one-shot HSE06 on r2SCAN+rVV10 orbitals and geometries run on isolated MgO(100) slab of 8 cation planes built from the B1 (Fm-3m) phase, 2×2 slab, coverage of 4 H₂O per 35 Å² on each face (remark: not checked against measurements) finished: energy relative to the bulk rock salt (Fm-3m) phase and free H2O at 0 K = -37.4 meV per cation